DFT results

[EAM (force field)] Fe2Co3Ni3 (space group P-4m2): lowest zone-centre optic mode frequency (negative when imaginary) = 146.8 1/cm
[MACE-MPA-0 (machine-learned potential)] YSc3AlN5 (space group I4mm): lowest zone-centre optic mode frequency (negative when imaginary) = -258.2 1/cm